DFT results

| Compound | Symmetry | Functional | Calculated direct band gap [eV] | Calculated Eg^SOC [eV] |
|---|---|---|---|---|
| In₃As₅F₁₂ | Cc | HSE06 | 2.55 | 2.50 |